Computed values

[DFT (r2SCAN)] a-InGaZnO (In:Ga:Zn = 10:1:1), In atom (with a share of the trapped electrons; neighbours O at 2.16, 2.19, 2.27 and 2.32 Å; nearest metal In at 2.99 Å; 2.04 Å from the defect) at an O vacancy holding one H (charge -1; as H on metal; the missing O was bonded to 4 In; nearest metals In at 2.0 Å, In at 2.0 Å, In at 2.5 Å, In at 2.5 Å and Zn at 3.4 Å) (remark: not checked against measurements; a learned potential made the glass; it may ionize in a larger cell; metals trap two of the electrons, and in HSE06 such forms are almost never as stable as charge +1; without the cell's charged background, about 0.2 eV higher per unit of positive charge; with the core hole its sign may differ): initial-state In 1s binding energy relative to the average for indium in the defect-free film = 0.24 eV, change in the atom's initial-state In 1s binding energy on introducing the defect = 0.05 eV
[B2GP-PLYP-D3(BJ)//ωB97X-D3(BJ)] the gas-phase dissociative ionization e⁻ + SbH(NEtMe)2 → SbH(NEtMe) + NEtMe⁺ (rearranged) + 2 e⁻ (remark: not checked against measurements): thermochemical threshold at 0 K = 7.33 eV
[LC-ωPBE-D3(BJ)/SMD//B3LYP-D4] formation of GeH3(OH) and GeF(OH)2(GeH3) from HF and Ge(OH)2(GeH3)(OGeH3) in aqueous solution, undissociated solutes at 1 mol L⁻¹ in pure water, no explicit solvent molecules (remark: checked against only a few measurements; the continuum hydrates HF too weakly): free-energy change ΔG from reactants to products at 25 °C = -32.3 kJ/mol
[r2SCAN+rVV10] Al adatom on the S side of free-standing monolayer Janus 2H-MoSSe (remark: depends on the cell's size; a carrier spreads over the cell; not checked against measurements): neutral defect formation energy referenced to fcc Al = 1.85 eV
[DFT (r2SCAN)] PtAl2 (Fm-3m), dissolved V, rich limits set by the pure elements or spontaneous vacancies, ignoring other compounds (remark: this method missed its lab check): activation energy for Al-vacancy-mediated diffusion at equilibrium under Pt-rich conditions, referenced to the most stable site = 2.10 eV, equilibrium Ea for Al-vacancy-assisted diffusion from the ground-state site, Al-rich = 3.55 eV
[DFT (LDA)] zinc blende AlN with Li on 2.08% of the cation sites and Si on 4.17% of the cation sites, stress-free, one quasi-random Al45Si2LiN48 cell (remark: not checked against measurements): a-axis lattice parameter = 4.337 angstrom
[rev-vdW-DF2] bare Ta(110), ordered monolayer of the phosphonic acid C2H7O3P (R-PO(OH)2 → RPO3H* + ½ H2, R = ethyl), 5.21 molecules per nm², 2 per cell (remark: this kind of calculation missed its lab check): SAM thickness (uncoated surface's top atom to molecules' top atom, H atoms excluded) = 5.5 angstrom
[r2SCAN+rVV10] CO adsorbed on bare NiO(100), coverage 0.73 per nm², intact (remark: no Hubbard U): surface deformation energy = 0.13 eV, adsorbate strain energy (distortion/interaction analysis) = 0.00 eV, E_int between the deformed adsorbate and surface = -1.00 eV, nonlocal correlation contribution to the adsorption energy (dispersion) = -0.13 eV, ΔZPE of adsorption = 0.06 eV, highest harmonic wavenumber of the adsorbate = 2136 1/cm
[rev-vdW-DF2] a single Co adatom on bare InP(110), including any reaction with the surface (remark: the same calculation in r2SCAN+rVV10 missed its lab check; an atom lies within the surface; it reacts with the surface, and a lower structure may well be missing): single-atom adsorption strength relative to the gas-phase atom (higher = more strongly bound) = 4.06 eV
[rev-vdW-DF2] clean AlN(10-10) surface, ordered monolayer of the thiol C6HF5S (R-SH → RS* + H*, R = pentafluorophenyl, H* on a surface anion), areal density 2.59 nm⁻², 2-molecule supercell (remark: this kind of calculation missed its lab check): SAM thickness (uncoated surface's top atom to molecules' top atom, H atoms excluded) = 5.4 angstrom
[RPBE//rev-vdW-DF2] bond-breaking step N2H4* → NH2NH* + hydrogen adatom on iridium (111) with a preadsorbed CH2CHCH2 density of 2.9 nm⁻², surface cell area 1.03 nm² (remark: the layer rearranges into a higher form than its reference, and a lower one may exist): activation barrier for the back reaction starting from separately adsorbed products = 0.78 eV
[r2SCAN molecular dynamics] p(2×2) asymmetric-dimer model of clean Si(100), one impact of a neutral 25 eV Kr atom, normal impact on a slab at 0 K, aimed 0.1 Å away from the topmost Si, with a top Si atom 0.10 Å off the incident axis and another Si, 1.4 Å deep, 1.82 Å off it, signed depth from the topmost host atom, negative outward (remark: one trajectory, not a mean): projectile depth d(t = 1.3 fs) = -3.90 angstrom, projectile depth d(t = 9.9 fs) = -3.25 angstrom, projectile depth d(t = 18.5 fs) = -2.60 angstrom, projectile depth d(t = 27.4 fs) = -1.96 angstrom, projectile depth d(t = 37.3 fs) = -1.32 angstrom, projectile depth d(t = 51.5 fs) = -0.69 angstrom
[transition-state theory with Eckart tunneling on ωB97M-V//ωB97X-D3(BJ)] gas-phase abstraction Cu(P(CH3)3)Cp + O → Cu(P(CH2)(CH3)2)Cp + OH (remark: not checked against measurements; in ωB97M-V at 300 °C it's limited by collisions, so only an upper bound; overstated, as the saddle lies below the reactants; the pair may be trapped as a complex): base-10 logarithm of the high-pressure-limit probability of reaction per collision at 100 °C = 0.0, base-10 logarithm of the high-pressure-limit probability of reaction per collision at 200 °C = 0.0, base-10 logarithm of the high-pressure-limit probability of reaction per collision at 300 °C = 0.0, base-10 logarithm of the high-pressure-limit probability of reaction per collision at 400 °C = 0.0
[harmonic transition-state theory on optB88-vdW//rev-vdW-DF2] reaction Ru(C6H6)* → Ru(cyclo[CCHCHCHCHCH])* + H* on Ru(0001) (remark: the same calculation in rev-vdW-DF2 missed its lab check on barriers; an adsorbate's ring lies on the surface, and has nearly left its metal): base-10 logarithm of the per-site reverse rate constant in s⁻¹ at 300 °C and unit coverages = 2.5
[r2SCAN ΔSCF] non-crystalline In-Zn oxide of metal composition In:Zn = 1:3, O atom (neighbours Zn at 1.99 Å (which has 3 O), Zn at 2.06 Å (4 O), In at 2.12 Å (5 O), In at 2.19 Å (6 O); 2.0 Å from the defect) at an O vacancy (charge 0; the missing O was bonded to 3 In and 1 Zn; nearest metals In at 1.8 Å, In at 2.0 Å, Zn at 2.5 Å, In at 2.7 Å and In at 3.5 Å) (remark: not checked against measurements; a learned potential made the glass; it may ionize in a larger cell): oxygen 1s core-level binding energy minus its mean value in the film without defects = 0.14 eV
[LAK on r2SCAN geometries] am-InGaZnO4, In atom (bonded to 6 O; 2.66 Å from the defect) at interstitial H (charge +1; as a hydroxyl; nearest metals Zn at 2.6 Å, In at 2.6 Å, Ga at 2.6 Å, In at 2.7 Å and Zn at 2.8 Å) (remark: such values missed their lab check, which had only other elements; a learned potential made the glass; includes a lasting rearrangement of the glass; the sign means little, as η is near 1): ¹¹⁵In NQCC (C_Q) = -119 MHz
[optB88-vdW//rev-vdW-DF2] elementary reaction MoF5(ads) + SiH3(ads) → MoF4(ads) + SiH3F(ads) on Mo/Si-terminated tetr-MoSi2(110) (remark: the same calculation in rev-vdW-DF2 missed its lab check; a lower path, on which other bonds change too, may exist): Ea relative to separately adsorbed reactants = 0.72 eV
[hybrid DFT (HSE06)] HfO2 with an interfacial layer of SiO2 on Si0.5Ge0.5(001) strained to match silicon, Si atom (bonded to 1 H at 1.63 Å, 3 Ge at 2.36 to 2.53 Å and 1 Si at 2.37 Å; bonded to the added H; 6.2 Å into the Si0.5Ge0.5 from the Si0.5Ge0.5/SiO2 interface at the channel's upper face) at interstitial H (charge -1; 7.2 Å into the Si0.5Ge0.5 from the Si0.5Ge0.5/SiO2 interface at the channel's upper face) in a stack (remark: one small model of the interface; the alloy is an ordered stand-in): net charge on Si from ground-state IAO population analysis = 0.16 e
[LAK on r2SCAN geometries] non-crystalline In-Ga oxide of metal composition In:Ga = 1:1, In atom (bonded to 5 O; 3.10 Å from the defect) at an O vacancy with one H 2.6 Å away (charge -1; as H on metal; the missing O was bonded to 2 In and 1 Ga; the metals nearest to the vacant site are Ga at 1.6 Å, In at 1.9 Å, In at 2.0 Å, Ga at 3.6 Å and In at 3.7 Å) (remark: such values missed their lab check, which had only other elements; a learned potential made the glass; metals trap two of the electrons, and in HSE06 such forms are almost never as stable as charge +1): ¹¹⁵In NQCC (C_Q) = -210 MHz
[PBE0-D3(BJ)//ωB97X-D3(BJ)] an intermediate of the gas-phase ligand exchange NiCp(NO) + Al(CH3)3 → Ni(CH3)(NO) + Al(CH3)2Cp, singlet, with both the old and the new bonds (remark: not checked against measurements; spin-contaminated): ΔH(298 K) relative to separated reactants = 5.6 kJ/mol
[PBEsol on HSE06 geometries] zinc-blende gallium monophosphide (F-43m, No. 216), Pt substituting for Ga (PtGa), charge +1, spin 1, about Cs symmetry, nucleus: P with 4 Ga at 2.36 to 2.37 Å, 5.93 Å from the atom with the most spin, mean of 3 alike (remark: the ground state is unsure): Voronoi spin population of the atom = 0.027 electrons
[HSE06 ΔSCF on r2SCAN+rVV10 geometries] hydroxylated α-Al2O3(0001) surface with 15.3 bridging OH groups per nm², surface O atom (bonded to H and 2 Al, and to Al of the adsorbate; donating 2 H bonds to O; 0.2 Å above the adsorbate-free surface's top heavy atom) beside intact adsorbed Al2Me6, adsorbed at an areal density of 0.73/nm² (remark: its lab check passed, but had no case like this; partly dissociated, with a bond stretched by over 18%): binding energy Eb of the oxygen 1s level with respect to the vacuum level of the surface without adsorbates (calibrated to one measured line) = 536.42 eV, binding energy offset of the oxygen 1s photoemission peak from the substrate's own peak = 2.26 eV
[hybrid DFT (HSE06)] m-zirconium(IV) oxide, La–Cl complex (LaZr–ClO), charge -1, spin 1/2, on the O site with 3 Zr at a mean 2.09 Å, about C1 symmetry, nucleus: O with 4 Zr at 2.11 to 2.38 Å, 2.13 Å from the atom with the most spin: isotropic ¹⁷O hyperfine constant A_iso = 2.43 MHz, ¹⁷O dipolar hyperfine coupling T (A∥ = a_iso + 2T) = -5.99 MHz, Voronoi spin population of the atom = 0.066 electrons, integrated p spin density inside the atomic PAW sphere = 0.010 electrons
[PBE0-D3(BJ)//ωB97X-D3(BJ)] gas-phase dissociative ionization e⁻ + SbMe2(OSiMe3) → SbMe(OSiMe3) + CH3⁺ + 2 e⁻ (remark: not checked against measurements): thermochemical threshold at 0 K = 12.47 eV